First-principles data

1. triiodoborane [P6_3/m, #176], P = 8 GPa: B3LYP calculated energy band gap 3.06 eV
2. Ti3SnO8 [Immm]: HSE06 calculated energy band gap 3.44 eV
3. Mg3O8Si2Sn [C2/m, #12], biaxially strained by -2% in the (100) plane: DD-RSH-CAM calculated energy band gap 4.27 eV
4. ordered Mg0.5Cd0.5O [P4/nmm, #129]: PBEsol+SOC calculated energy band gap 0.68 eV
5. lanthanum(III) iodide, 2D sheet: PBEsol+SOC calculated energy band gap 1.90 eV
6. ordered Cd0.5Zn0.5Te [Pmm2, #25]: TASK calculated energy band gap 2.09 eV
7. C12H4P2Se2 [P-1, #2], P = 6 GPa: HSE06+D3 calculated energy band gap 0.72 eV
8. La4Pd3Rh [P-1], +2% biaxial strain in the (001) plane: PBEsol calculated energy band gap 0.00 eV
9. C2H8N2 [P2_1/c, #14], P = 2 GPa: r2SCAN+D3(BJ) calculated energy band gap 5.06 eV
10. Zr4N2O5 [I4cm], +1% biaxial strain in the (110) plane: r2SCAN+rVV10 calculated energy band gap 2.73 eV
11. In4GaAs3Sb2 [Imm2], +0.75% biaxial strain in the (010) plane: r2SCAN calculated energy band gap 0.00 eV
12. NiWAs2 [P63/mmc], on the lattice of NiWP2: r2SCAN calculated energy band gap 0.00 eV